First-principles data

anti-CdI2-type dititanium oxide (101̄0) surface (No. 164), 15.3 Å film
functional: GGA-PBEsol
specific surface energy: 2.9 J m-2